Computed values

formula & case & theory & remark & initial-state Ga 1s binding-energy shift (relative to its element's mean in the defect-free film) [eV] & initial-state Ga 1s binding-energy shift (relative to the same atom without the defect) [eV] \\
\hline
underdense amorphous InGaZnO4 of density 5.24 g/cm³ & Ga atom (bonded to 4 O; 3.12 Å from the defect) at interstitial H (charge -1; as a hydroxyl; nearest metals In at 2.6 Å, Zn at 2.6 Å, Ga at 3.0 Å, Ga at 3.0 Å and Ga at 3.1 Å) & DFT (r2SCAN) & not checked against measurements; a learned potential made the glass; metals trap two of the electrons, and in HSE06 such forms are almost never as stable as charge +1; without the cell's charged background, about 0.2 eV higher per unit of positive charge; with the core hole its sign may differ & -0.04 & 0.04 \\